DFT results

TaAg2KS4 (Ama2, #40) was studied in hybrid DFT (HSE06), where its theoretical band gap E_g equals 2.98 eV.
La2Zr2As2O3 (I4/mmm) was studied in hybrid DFT (HSE06), where its theoretical band gap E_g equals 0.00 eV.
NaGeH3 (R3m) was studied in hybrid DFT (HSE06), where its theoretical band gap E_g equals 3.09 eV.
Na2Cu2ZrS4 (C2/m) was studied in r²SCAN+rVV10, where its theoretical band gap E_g equals 0.06 eV.
CaHg(CO3)2 (R-3) was studied in DFT (r2SCAN), where its theoretical band gap E_g equals 2.56 eV.
RuCoO4 (I4_1md, #109) was studied in DFT (r2SCAN), where its theoretical band gap E_g equals 0.00 eV.
Li2Mn2OS2 (I4/mmm) was studied in hybrid DFT (HSE06), where its theoretical band gap E_g equals 2.70 eV.
Within hybrid DFT (HSE06), NaCsS (P4/nmm, #129) is found to have a theoretical band gap E_g of 3.49 eV.
Au2RbCsO2 (Fmm2, #42) was studied in hybrid DFT (HSE06), where its theoretical band gap E_g equals 2.64 eV.
Sn2PtO6 (Pnnm, #58) (without spin polarization) was studied in DFT (r2SCAN), where its theoretical band gap E_g equals 2.23 eV.
MoCu2Te4 (I-42m, #121) was studied in hybrid DFT (HSE06), where its theoretical band gap E_g equals 0.80 eV.
Within DFT (r2SCAN), Pb2Au2Ba (P4/nmm, #129) (without spin polarization) is found to have a theoretical band gap E_g of 0.00 eV.
BiEuBa2O6 (R-3, #148) was studied in hybrid DFT (HSE06), where its theoretical band gap E_g equals 3.25 eV.
Al2GaP3 (P3m1, #156) was studied in r²SCANh, where its theoretical band gap E_g equals 2.24 eV.
SrBaO2 (Fd-3m, #227) was studied in hybrid DFT (HSE06), where its theoretical band gap E_g equals 3.86 eV.
Within hybrid DFT (HSE06), Th3O4S2 (Pnma, #62) is found to have a theoretical band gap E_g of 3.14 eV.